{"formula": "gas-phase abstraction W((CH3)3CN)2(N(CH3)2)2 + OH → W((CH3)3CN)2(CH3NCH2)(N(CH3)2) + H2O", "xc": "ωB97X-D3(BJ)", "Hirshfeld charge of W in the first product [e]": 0.65, "d(O–H) of the new bond in the second product [Å]": 0.96, "second-product Mayer bond order for the newly created O–H bond": 1.00, "Hirshfeld charge on O in the second product [e]": -0.33}